Simulation summary

Task: estimate the LDA (VWN) result for tetragonal CuNb7 (space group I4/mmm).
Answer: DOS within ~0.2 eV of E_F 1.054 states/eV per atom

Task: estimate the rVV10 result for trigonal WTaSSe3 (space group P-3m1) (under 4 GPa pressure).
Answer: calculated energy band gap 0.00 eV

Task: estimate the MACE-MPA-0 (machine-learned potential) result for Cd3Y4Fe2 (space group P2/m).
Answer: volume 23.8 A^3/atom

Q: What does MVS give for tetragonal NiCuLuBaO5 (space group P4mm)?
A: The calculated energy band gap is 0.00 eV.

Q: What does MACE-MPA-0 (machine-learned potential) give for hexagonal BiHgBa (space group P6_3/mmc)?
A: The bulk modulus B is 25 GPa.

Q: What does DFT (PBEsol) give for Mn3Fe7Co2Pd2 (space group P4mm) (on the lattice of Mn3Fe7Pt2Pd2) (remark: doubtful: the cells may be in different spin or electronic states, so their differences needn't come from the stated change)?
A: The highest spin magnetic moment among all atomic sites is 2.987 μB.

Q: What does DFT (r2SCAN) give for orthorhombic LiCN (space group Pnma) (strained +1.2% in shear between [001] and [010])?
A: The average electron effective mass is 1.07 m₀.

Q: What does DFT (r2SCAN) give for rhombohedral ZrScP2 (space group R-3m) (under uniaxial strain of +1.2% in the [0001] direction)?
A: The DOS within ~0.2 eV of E_F is 0.377 states/eV per atom, the ⟨v_F⟩ is 6.363 10⁵ m/s, the strain energy per atom is 1.155 meV per atom and the uniaxial tensile stress (negative in compression) is 1.770 GPa.

Task: estimate the DFT (r2SCAN) result for Li4SnSiS6 (space group P1) (+4.5% uniaxial strain along [100]).
Answer: calculated energy band gap 2.72 eV

Q: What does BEEF-vdW give for monoclinic C3H9Br2ITe (space group C2/c)?
A: The calculated energy band gap is 2.19 eV.

Task: estimate the DFT (r2SCAN) result for Pb2FeTaO6 (space group P4/mmm) (remark: not the ground state).
Answer: net spin moment 0.48 Bohr magnetons per atom

Task: estimate the DFT (r2SCAN) result for Mg3Y4Sn (space group R-3m) (-2.4% uniaxial strain along [11-20]).
Answer: volume 26.6 A^3/atom

Q: What does DFT (PBEsol) give for tetragonal Ru8Co (space group I4/mmm)?
A: The volume is 13.0 A^3/atom.

Q: What does WC give for tetragonal Pt8Rh (space group I4/mmm)?
A: The calculated energy band gap is 0.00 eV.

Q: What does rev-vdW-DF2 give for monoclinic Pb2TeSe6 (space group C2/m)?
A: The calculated energy band gap is 0.00 eV.

Task: estimate the SevenNet-0+D3(BJ) (machine-learned potential) result for rhombohedral HfY4Si3O14 (space group R-3m).
Answer: formation energy -3.31 eV per atom